{"formula": "rhombohedral gallium(II) sulfide", "sg": "R-3m", "xc": "DFT-r2SCAN", "optical dielectric constant calculated with r2SCAN": 5.85, "experiment": "GaS (hexagonal, P63/mmc): electronic permittivity = 5.3 (along c)"}
{"formula": "monoclinic LaCuTeS", "sg": "P21/c", "xc": "DFT-HSE06", "calculated smallest direct gap [eV]": 1.06}
{"formula": "gamma′-Ni3Al", "sg": "Pm-3m", "case": "no spin", "xc": "DFT-r2SCAN", "calculated density [g cm⁻³]": 7.73, "cohesive energy per atom [eV atom⁻¹]": 4.78, "N(EF) [per eV per atom]": 1.291, "experiment": "Ni3Al (L1_2, Pm-3m): cohesive energy = 4.62 eV per atom; Ni3Al (Pm-3m): density = 7.5 g/cm³"}
{"formula": "rhombohedral Hf2AuAl3", "sg": "R-3m", "case": "(11-20)-oriented surface", "xc": "DFT-r2SCAN", "electron work function [eV]": 4.37}
{"formula": "cubic niobium", "sg": "Im-3m", "xc": "DFT-r2SCAN", "calculated density [g cm⁻³]": 8.58, "energy above the convex hull of competing phases [meV per atom]": -1, "N(EF) [per eV per atom]": 1.42, "experiment": "density = 8.59 g/cm³"}
{"formula": "hexagonal Sc6CoSb2", "sg": "P-62m", "xc": "r2SCAN+rVV10", "calculated density [g cm⁻³]": 4.87, "energy above the convex hull of competing phases [meV per atom]": 12, "cohesive energy per atom [eV atom⁻¹]": 4.65, "N(EF) [per eV per atom]": 0.59}
{"formula": "YMn2Ge2", "sg": "I4/mmm", "xc": "DFT-r2SCAN", "enthalpy of formation [eV atom⁻¹]": -0.59}
{"formula": "wurtsalt ZnZrN2", "sg": "P3m1", "xc": "the Bethe-Salpeter equation for an X-ray absorption spectrum (on r2SCAN's bands)", "remark": "at one of N's 2 sites", "σ_abs at the first N K-edge XAS peak (BSE) [Mb]": 1.81}
{"formula": "kesterite Ag2ZnGeS4", "xc": "fully quasi-harmonic phonons in HSE06 (with r2SCAN's k-mesh correction)", "full-QHA orientation-averaged linear expansion coefficient αL at 300 K with the HSE06 hybrid functional [ppm/°C]": 9.3}
{"formula": "cubic Os3Sn7", "sg": "Im-3m", "case": "(211)-oriented surface", "xc": "DFT-r2SCAN", "electron work function [eV]": 4.30}
{"formula": "tetragonal double perovskite Sr2CdWO6", "sg": "I4/m", "xc": "DFT-HSE06", "calculated energy gap [eV]": 4.63}
{"formula": "orthorhombic ordered Mg0.75Zn0.25S", "sg": "Pmn21", "xc": "r2SCAN+rVV10", "V/N [Å³ per atom]": 21.7}